{"compound": "Ca2Ru2O7", "space_group": "I41/amd", "system": "In substituting for Ru, 1 in 8", "method": "vdW-DF2", "remark": "doubtful: it includes the strain energy of another functional's geometry", "ΔE_sub [eV]": 1.09}
{"compound": "layered perovskite distrontium titanate", "system": "Sn_Ti center, 1/5 substitution", "method": "DFT-r2SCAN", "lattice constant a [Å]": 3.921, "lattice parameter c [Å]": 12.60, "avg. dopant–NN distance (6 neighbors) [Å]": 2.034, "volumetric strain based on volume per atom [%]": 1.776}
{"compound": "InGaSn2", "space_group": "P4/mmm", "system": "Cd_Ga center, 1/8 substitution", "method": "DFT (LDA)", "remark": "doubtful: it includes the strain energy of another functional's geometry", "ΔE_sub [eV]": 0.52}
{"compound": "LaMn2Al2C", "space_group": "P4/mmm", "system": "neutral La vacancy, 24-atom cell", "method": "LAK", "remark": "doubtful", "net spin magnetisation per cell [μB]": 18.43}